Computed values

HSE06 on r2SCAN+rVV10 geometries run on slab model of the orthorhombic Pca21 ZrO₂ (111) surface (free-standing, 3 cation layers), P along [001], double-sided H₂O adsorption (4 per face) with 1 H⁺ removed at P+ and re-adsorbed at P−, all per 46 Å² cell (remark: not checked against measurements; some molecules are loosely bound and turn easily; sensitive to the arrangement of H; the k-mesh can miss a band edge) finished: ionization potential of the positively poled surface = 7.01 eV, ionisation energy at the polarisation's negative face = 6.37 eV, EA (positive polar face) = 1.24 eV, P− surface electron affinity = 0.60 eV, calculated electronic band gap (counting any surface states) = 5.77 eV
one-shot HSE06 on r2SCAN+rVV10 orbitals and geometries run on slab model of the orthorhombic Pca21 HfO₂ (010) surface (free-standing, 6 cation layers), polarization along c, NH substituted for O on both surfaces, 1 per surface per 26 Å² cell (remark: not checked against measurements; sensitive to the arrangement of H; the k-mesh can miss a band edge) finished: ionisation potential averaged over the two faces = 6.36 eV, electron affinity E_vac − E_C (avg. of both sides) = 2.05 eV, calculated electronic band gap (counting any surface states) = 4.30 eV